First-principles data

Q: What does vdW-DF3-opt1 give for the (100) surface of BaCaSb in P4/nmm (12.3 Å film)?
A: The density of electronic states g(E) within roughly 0.2 eV on either side of the Fermi level is 1.254 states/eV per atom.

Q: What does PBEsol give for a SrYSb(1 0 0) slab in I4/mmm (thickness t = 9.5 Å)?
A: The density of electronic states g(E) within roughly 0.2 eV on either side of the Fermi level is 1.099 states/eV per atom.

Task: estimate the HSE06+D3(BJ) result for a 2D slab of ordered Zr0.75Ti0.25Te2 in R-3m (2-layer slab) (remark: doubtful).
Answer: density of electronic states g(E) within roughly 0.2 eV on either side of the Fermi level 0.131 states/eV per atom

Task: estimate the PBEsol result for a LaPd5Ag2(1 0 0) slab in I4/mmm (thickness t = 10.4 Å) (remark: doubtful).
Answer: density of electronic states g(E) within roughly 0.2 eV on either side of the Fermi level 0.367 states/eV per atom

Q: What does mBEEF give for DyAgPb in P6_3mc?
A: The density of electronic states g(E) within roughly 0.2 eV on either side of the Fermi level is 1.758 states/eV per atom, the spin polarization near EF is -87.36 % and the largest on-site spin moment is 4.427 Bohr magnetons.

Q: What does r2SCAN give for IrPd2Te6 in P-31m?
A: The density of electronic states g(E) within roughly 0.2 eV on either side of the Fermi level is 0.355 states/eV per atom.

Task: estimate the r2SCAN result for the (010) surface of InAlBSb3 in Imm2 (6.2 Å film).
Answer: density of electronic states g(E) within roughly 0.2 eV on either side of the Fermi level 0.196 states/eV per atom

Task: estimate the r2SCAN+D3(BJ) result for an YNb2O6(0 1 0) slab in C2/m (thickness t = 3.8 Å).
Answer: density of electronic states g(E) within roughly 0.2 eV on either side of the Fermi level 0.329 states/eV per atom

Q: What does LDA give for Zr2VN2 in C2/m?
A: The density of electronic states g(E) within roughly 0.2 eV on either side of the Fermi level is 0.420 states/eV per atom.

Task: estimate the LDA result for a ZnSnBi2(1 1 0) slab in I-42d (thickness t = 6.9 Å).
Answer: density of electronic states g(E) within roughly 0.2 eV on either side of the Fermi level 0.192 states/eV per atom

Task: estimate the HSE12s result for a Pd5AgSn3(10-10) slab in P6_3/mcm (thickness t = 13.7 Å) (remark: doubtful).
Answer: density of electronic states g(E) within roughly 0.2 eV on either side of the Fermi level 0.303 states/eV per atom

Task: estimate the LDA result for an AgCuAl3(1 1 0) slab in I4mm (thickness t = 11.9 Å) (remark: doubtful).
Answer: density of electronic states g(E) within roughly 0.2 eV on either side of the Fermi level 0.500 states/eV per atom

Q: What does LDA+U give for a (100) film of LaRhPdP2 (about 8 Å thick (on the ordered crystal's own axes))?
A: The density of electronic states g(E) within roughly 0.2 eV on either side of the Fermi level is 0.623 states/eV per atom.

Task: estimate the HSEsol+SOC result for a RuIrO4(1 1 0) slab in I4_1md (thickness t = 11.2 Å).
Answer: density of electronic states g(E) within roughly 0.2 eV on either side of the Fermi level 0.328 states/eV per atom

Task: estimate the r2SCAN+D3(BJ)-ATM+SOC result for a ZrTa2Si2(1 0 0) slab in P4/mbm (thickness t = 10.3 Å).
Answer: density of electronic states g(E) within roughly 0.2 eV on either side of the Fermi level 0.650 states/eV per atom

Q: What does LDA give for a TiIrCoSi(1 1 0) slab in F-43m (thickness t = 8.3 Å) (remark: not the ground state)?
A: The density of electronic states g(E) within roughly 0.2 eV on either side of the Fermi level is 0.738 states/eV per atom, the spin polarization near EF is -0.57 % and the largest on-site spin moment is 0.531 Bohr magnetons.